Calculated properties

When Mg₃Pt₃Al (Cmmm, No. 65) is calculated with r²SCAN, the formation energy is -0.84 eV atom⁻¹.
When BaPdRuO₆ (P312, No. 149) is calculated with r²SCAN, the formation energy is -1.33 eV atom⁻¹.
When CrTi2Te6 (C2/m) is calculated with r2SCAN+rVV10, the formation energy is -0.68 eV atom⁻¹.
We ran r²SCAN on Pa₂CmO₆ (P-3m1, No. 164) and found that its formation energy is -3.87 eV atom⁻¹.
When MgSe₂ (Pnnm, No. 58) is calculated with r²SCAN, the formation energy is -0.95 eV atom⁻¹.
When Pd₈As (I4/mmm, No. 139) is calculated with r²SCAN, the formation energy is -0.11 eV atom⁻¹.
We ran r²SCAN on YNi2RhB (P4/mmm) and found that its formation energy is -0.53 eV atom⁻¹.
When SnSb₃ (R-3m, No. 166) is calculated with r2SCAN+rVV10, the formation energy is 0.00 eV atom⁻¹.
We ran r²SCAN on Sc₂Pt₂Ag (P4/mbm, No. 127) and found that its formation energy is -1.00 eV atom⁻¹.
When FrEu₂Cr₂F₁₁ (I4/mmm, No. 139) is calculated with r2SCAN+U, the formation energy is -3.46 eV atom⁻¹.
When La₂PuTaN₅ (Cmc2₁, No. 36) is calculated with r²SCAN, the formation energy is -1.53 eV atom⁻¹.
When tetragonal BaBi₄Ti₄O₁₅ is calculated with r²SCAN, the formation energy is -2.47 eV atom⁻¹.